DFT results

| formula | method | remark | Ta interstitial/interstitialcy migration energy, [1-10] direction [eV] | Ta interstitial/interstitialcy migration energy, [11-4] direction [eV] |
|---|---|---|---|---|
| Ta diffusion in the Σ9 symmetric tilt grain boundary of fcc Cu with (221) boundary plane and [1-10] tilt axis | RPBE | the same calculation in r2SCAN missed its lab check; may depend on the cell's width | 0.62 | 0.91 |